DFT results

| formula | symmetry | system | functional | maximum site-projected spin moment [μB] |
|---|---|---|---|---|
| VOF2 | Imm2 | sheet, 1 layer | LDA+U | 1.062 |
| Ca2CuFeO3S | - | (100) film, about 8 Å thick | HSE12s | 4.253 |